## Si(100)-(2×1), with one H on each dimer atom, reaction Si-H* + MoOF4 → Si-(MoOF4·H)*, 1.18 nm² cell, gas at 10 Pa
transition-state theory on rev-vdW-DF2//r2SCAN+rVV10 results
remark: this method missed its lab check on sticking probabilities; an electron probably moves on adsorption; with estimated vibrations
log10(k/s⁻¹) from the adsorbed state at 250 °C: 3.2

## m-HfO2, Ir at the Hf position, spin magnetic moments of 0 and 1 μB in charge states -1 and -2, respectively
DFT (r2SCAN) results
remark: a lower electronic state was found; one charge is never the lowest (negative U); the carrier changes its orbital on the way; one vibration describes it poorly; the host also self-traps holes; from an extrapolated curve; such barriers missed their lab check, and real ones can be far lower
classical h⁺ capture barrier (CCD curve crossing, q_initial = -2): 0.13 eV
Marcus-theory energy barrier to hole capture, initial charge -2: 0.23 eV

## gas-phase reaction Ca(OEt)2 → Ca(OH)(OEt) + C2H4
transition-state theory on r2SCAN-D4//PBE0-D3(BJ) results
remark: not checked against measurements
log10(k∞/s⁻¹) at 200 °C: -15.0
log10(k∞/s⁻¹) at 300 °C: -10.0
log10(k∞/s⁻¹) at 400 °C: -6.5

## single Mo adatom at a close-packed step on Mo(110) with 50% Ti in the edge row, at every other site
r2SCAN+rVV10 results
remark: this method missed its lab check on metal adatoms; the adatom is metastable, as it's lower once it enters or rearranges the surface; the program warned about an electronic state; the slab's magnetism may be an artefact; the added element's arrangement is assumed
atomic adsorption energy at the ascending step edge, relative to the free atom (negative if bound): -5.558 eV

## InGaZnO4 quenched into the amorphous state at 270 K ps⁻¹, O atom (bonded to 1 In, 1 Ga and 2 Zn; 3.23 Å from the defect) at an O vacancy holding two H (charge +2; as one H on metal and a hydroxyl; the missing O was bonded to 1 In, 1 Ga and 2 Zn; nearest metals Ga at 1.8 Å, Zn at 2.1 Å, In at 2.3 Å, Zn at 2.5 Å and Zn at 3.3 Å)
DFT (r2SCAN) results
remark: such values missed their lab check; a learned potential made the glass; the sign means little, as η is near 1
¹⁷O quadrupolar coupling constant C_Q: -2.89 MHz
η_Q: 0.92

## amorphous oxide with a metal composition of In:Ga:Zn = 4:1:1, In atom (bonded to 5 O at 2.04 to 2.22 Å), defect-free quenched configuration #3
r2SCAN with semicore states results
remark: such values missed their lab check, which had only other elements; a learned potential made the glass
¹¹⁵In quadrupole coupling C_Q (eQV_zz/h): -339 MHz

## C2H4* on rutile TiO2(110) chlorinated with 2.6 on-top and 2.6 bridging Cl per nm², non-dissociative adsorption, θ = 0.87 nm⁻²
r2SCAN+rVV10 results
remark: not checked against measurements; depends on the slab's thickness
adsorption energy E_ads (negative = exothermic): -0.54 eV

## NiSi(010) (clean surface, Pnma indexing, b = shortest axis), surface Si atom (bonded to 5 Ni and Si, and to N of the adsorbate; 1.6 Å below the adsorbate-free surface's top heavy atom) beside reacted NF3 (split into N (on Ni and Si) and 3 × F (on Si)), coverage 0.89 × 10¹⁴ cm⁻²
PBEsol ΔSCF on r2SCAN+rVV10 geometries results
remark: its lab check passed, but had no case like this; the thin slab distorts; the surface is metastable, as it has a lower form; other products may be lower
silicon 2p3/2 electron binding energy below the Fermi level after calibration against a single experimental peak: 99.97 eV
Si 2p3/2 core-level shift with respect to the substrate line: 0.21 eV

## dehydrated amorphous SiO2 with strained, exposed Si sites and 1.4 free OH/nm², N atom (bonded to 2 H and C, and to Si of the surface) of intact adsorbed aniline, coverage 0.69 × 10¹⁴ cm⁻²
HSE06 ΔSCF on r2SCAN+rVV10 geometries results
remark: not checked against measurements; one small patch, and a learned potential made the glass; the surface is metastable, as it has a lower form
N 1s core-level shift (CLS) referenced to N bonded to 2 H and C in a free aniline molecule: 2.42 eV

## hydrogenated amorphous silicon carbide (SiC:H) with 42% H (modelled as Si40C44H60), reaction Si-CH3 + H2 → Si-H + CH4 of one molecule with one Si-CH3 bond, at one 1.88 Å bond picked as typical, with the attacked Si bonded to 4 C, and the leaving C to 3 H and 1 Si at angles of 106°, 108° and 120° to the bond
PBE0-D3(BJ) on r2SCAN+rVV10 geometries results
remark: the same calculation in r2SCAN+rVV10 missed its lab check on reaction energies; the glass is a bond-switching model
final-state energy relative to the free reactant molecule and pristine glass (by-product in the gas phase, negative if exoergic): -0.27 eV

## N in place of one Ta atom 0.6 Å below the N-terminated ε-TaN(10-11) surface, structural relaxation displaces nitrogen from the site
r2SCAN+rVV10 on rescaled rev-vdW-DF2 geometries results
remark: the same calculation in rev-vdW-DF2 missed its lab check on pure metals; metastable, as the impurity lies over 1 eV lower away from the site
substitution energy of N for Ta (N referenced to gas-phase NH3 minus 3/2 H2, Ta to solid Ta): 3.27 eV

## Al3 Zr1 (I4/mmm, No. 139), randomly distributed Al_Zr substitutional defects, tetragonal D0_23, overall defect site fraction 2.9/100, or 12% on the zirconium sublattice, frozen lattice, mean over directions
LDA + Kubo-Greenwood on PBEsol geometries results
remark: not checked against measurements
ρ_0: 95.2 μΩ cm
concentration-normalised residual resistivity of the defects: 33 μΩ cm per % of sites

## Ga1 N1 (P6_3mc, No. 186), O replacing N at the I_2 fault, (0001) plane,, charge state +1
DFT (r2SCAN) results
remark: not checked against measurements
dopant segregation energy at the site closest to the fault plane, taken from the side of the polar fault with the lower dopant energy, negative values meaning segregation is favored: 0.084 eV
dopant segregation energy at the most favorable site near the fault, taken from the side of the polar fault with the lower dopant energy, negative values meaning segregation is favored: 0.004 eV

## Cl replacing one Ni atom in the topmost atomic layer of the Ni-terminated (100) surface of δ-Ni2Si, unit cell with b < a < c, Cl leaves the site during geometry optimization
rev-vdW-DF2 results
remark: metastable, as the impurity lies lower away from the site
height h of Cl above the top atoms of the bare surface: 1.38 angstrom
displacement Δr of Cl from its nominal lattice site: 2.34 angstrom
nearest Cl–Si separation: 2.29 angstrom
nearest Cl–Ni separation: 2.30 angstrom
q_Bader(Cl): -0.60 e
maximum host-atom displacement Δr_max: 0.32 angstrom

## Y2B3C2 (Cmmm), r2SCAN structure, axes a < c < b
r2SCAN+SOC + Boltzmann transport with a constant mean free path results
remark: not checked against measurements
Δρ_⊥/ρ_0 (orbital, averaged over three axes, Bλ = 100 T·nm): 0.91 %
Δρ_⊥/ρ_0 (orbital, averaged over three axes, Bλ = 1000 T·nm): 32 %
longitudinal orbital MR ratio [ρ(B) − ρ(0)]/ρ(0) at Bℓ = 100 T nm, three-axis mean: 0.48 %
longitudinal orbital MR ratio [ρ(B) − ρ(0)]/ρ(0) at Bℓ = 1000 T nm, three-axis mean: 11 %

## Al1 Cu3 (Pmmn, No. 59), (110) top surface, current along [001], single crystal, fully diffuse surfaces, setting with a < b
r2SCAN + a Boltzmann size-effect model results
remark: not checked against measurements; its bulk resistivity comes from a calculation that missed its lab check
electrical resistivity at T = 295 K for a square cross-section interconnect line with 5 nm width: 21.5 μΩ cm
electrical resistivity at T = 295 K for a square cross-section interconnect line with 10 nm width: 13.6 μΩ cm
electrical resistivity at T = 295 K for a square cross-section interconnect line with 20 nm width: 9.42 μΩ cm